Computed values

compound  space group  system  functional  remark  formation energy E$_f$ [eV]
Ag$_5$Al  P4/mmm  neutral vacancy on the silver sublattice (site 3 of 3), 24-atom supercell, Ag-rich conditions  HSE06 hybrid DFT  doubtful: it includes the strain energy of another functional's geometry  0.82
Ba$_3$O$_9$Ti$_2$Zr  Amm2  neutral vacancy on the oxygen sublattice (next to 2 Ti), 30-atom simulation cell, with respect to the elemental phases  GGA-PBEsol  -  5.88